First-principles data

| crystal | space group | method | result |
|---|---|---|---|
| La2CI | P63/mmc | DFT-r2SCAN | spin polarization of the current (negative for minority spin) 0.0 %; minimum plasma energy ħω_p over all directions 0.55 eV; largest plasma energy ħω_p along any direction 3.40 eV; ρ × λ 25.4 10⁻¹⁶ Ω m²; ρ × λ (best axis) 17.1 10⁻¹⁶ Ω m²; ρ0λ along the worst transport axis 705.4 10⁻¹⁶ Ω m² |
| WReTe2 | Pm | r2SCAN+rVV10 | spin polarization of the current (negative for minority spin) 0.0 %; RMS Fermi velocity vF,rms 4.06 10⁵ m/s; minimum plasma energy ħω_p over all directions 0.16 eV; ρ × λ 71.5 10⁻¹⁶ Ω m²; ρ × λ (best axis) 24.3 10⁻¹⁶ Ω m²; max. plasma freq. 2.99 eV |